crystal; space group; case; functional; remark; result
α-alumina; -; H_i-Mg_Al associate, μ_tot(q = -1) = 1 μB, μ_tot(q = -2) = 0 μB, q = -1 in a metastable atomic configuration; HISS; "one charge is never the lowest (negative U); the pair isn't bound at some charges; this method missed its lab check"; "transition level above valence band (-1/-2) 5.92 eV; transition level below conduction band (-1/-2) 3.53 eV"
Cu2O; Pn-3m; interstitial H, net spin 1 μB at charge 0 and 0 μB at charge -1, in a metastable form at charge -1; hybrid DFT (HSE06); -; "transition level above valence band (0/-1) 1.68 eV; transition level below conduction band (0/-1) 0.35 eV"